Computed values

* W$_{2}$Te$_{3}$S, two-dimensional (2D) nanosheet, strained +3% along both in-plane axes: rVV10 (remark: doubtful) electron affinity χ 4.29 eV
* InS, two-dimensional (2D) nanosheet: PBE0@PBE electron affinity χ 4.11 eV
* HfZrTiSe6, sheet, +1.5% biaxial strain in its plane: WC electron affinity χ 5.28 eV
* GeSSe, two-dimensional (2D) nanosheet, strained +3% along both in-plane axes: PBEsol (remark: doubtful) electron affinity χ 6.08 eV
* WSe$_{2}$, two-dimensional (2D) nanosheet: MS2 electron affinity χ 3.55 eV
* Mo$_{2}$SSe$_{3}$, two-dimensional (2D) nanosheet, ε = +4% along the shortest lattice translation, zero transverse strain: PBE (remark: doubtful) electron affinity χ 4.11 eV
* HfSnS2Se2, sheet, +3% biaxial strain in its plane: HSE06 electron affinity χ 6.33 eV
* PbCl2, sheet: LDA electron affinity χ 4.55 eV
* Zn$_{2}$PBr, two-dimensional (2D) nanosheet, uniaxial ε = -0.75% along the shortest lattice translation: revPBE+SOC (remark: doubtful) electron affinity χ 3.72 eV
* ZnSn$_{5}$O$_{6}$, two-dimensional (2D) nanosheet: PBEsol (remark: doubtful) electron affinity χ 2.51 eV
* NiCl$_{2}$, two-dimensional (2D) nanosheet: PBEsol electron affinity χ 5.39 eV
* SnSiSSe$_{3}$, two-dimensional (2D) nanosheet, strained -1.2% along both in-plane axes: HSE06 (remark: doubtful) electron affinity χ 5.35 eV
* ZrTiSeS$_{3}$O$_{2}$, two-dimensional (2D) nanosheet: LDA (remark: doubtful) electron affinity χ 4.79 eV
* Bi2Te3, sheet: vdW-DF electron affinity χ 4.54 eV
* ZrNBr, two-dimensional (2D) nanosheet, in the unit cell of ZrNCl: HSE06@PBE electron affinity χ 3.98 eV
* BiSc3Se3Te3, sheet: PBEsol (remark: doubtful) electron affinity χ 4.94 eV
* SnPt$_{2}$Se$_{6}$, two-dimensional (2D) nanosheet, strained +1% along both in-plane axes: PBE electron affinity χ 4.51 eV
* SnSSe, two-dimensional (2D) nanosheet, strained +2.4% along both in-plane axes: PBEsol (remark: doubtful) electron affinity χ 5.22 eV
* As2Se3, sheet: PBEsol electron affinity χ 3.82 eV
* GeSe, two-dimensional (2D) nanosheet: HSE06@PBE electron affinity χ 3.14 eV
* BiSbTe$_{3}$, two-dimensional (2D) nanosheet, strained -1.5% along both in-plane axes: PBEsol+D3 (remark: doubtful) electron affinity χ 4.07 eV
* SnGeBi$_{4}$Te$_{8}$, two-dimensional (2D) nanosheet: HSEsol (remark: doubtful) electron affinity χ 4.94 eV
* Hf$_{3}$TiS$_{8}$, two-dimensional (2D) nanosheet, strained +2% along both in-plane axes: PBE electron affinity χ 5.55 eV
* In$_{5}$GaSe$_{6}$, two-dimensional (2D) nanosheet, strained +1.5% along both in-plane axes: PBE+D3(BJ) (remark: doubtful) electron affinity χ 4.57 eV
* MoWTe$_{3}$S, two-dimensional (2D) nanosheet: HSE06 electron affinity χ 3.77 eV
* HfSSe, two-dimensional (2D) nanosheet: TPSS electron affinity χ 5.03 eV
* WMoS$_{4}$, two-dimensional (2D) nanosheet: LDA electron affinity χ 4.25 eV
* HfZrSe4, sheet: HSE06@PBE electron affinity χ 4.70 eV
* Sb2S3, sheet, -2% biaxial strain in its plane: HSE06 electron affinity χ 4.55 eV
* WS2, sheet, +1% biaxial strain in its plane: HSE06 electron affinity χ 3.99 eV
* MoSeTe, two-dimensional (2D) nanosheet, uniaxial ε = +3% along the shortest lattice translation: PBE (remark: doubtful) electron affinity χ 3.67 eV
* HfSn$_{3}$Se$_{6}$S$_{2}$, two-dimensional (2D) nanosheet: r2SCAN electron affinity χ 5.84 eV